Computed values

PBEsol on HSE06 geometries run on Al₂O₃-on-GaN heterostructure with (0001) substrate orientation, O vacancy with added 2 H (charge 0; 0.7 Å into the amorphous Al2O3 from the interface at the Ga face (0001) of GaN; nearest its centre are H at 0.9 Å, H at 1.4 Å and Ga at 1.6 Å) in a stack (remark: atoms' shifts narrowly missed their lab check; one small model of the interface; the glass has partly ordered) finished: initial-state contribution to the defect-induced Ga 2p binding-energy shift of an atom 1.6 Å from the defect's center = 0.24 eV, initial-state contribution to the defect-induced Al 2p binding-energy shift of an atom 2.0 Å from the defect's center = 0.11 eV, initial-state contribution to the defect-induced Al 2p binding-energy shift of an atom 2.4 Å from the defect's center = 0.16 eV, initial-state contribution to the defect-induced O 1s binding-energy shift of an atom 2.5 Å from the defect's center = 0.16 eV, initial-state contribution to the defect-induced O 1s binding-energy shift of an atom 2.6 Å from the defect's center = -0.37 eV, initial-state contribution to the defect-induced N 1s binding-energy shift of an atom 2.7 Å from the defect's center = 0.02 eV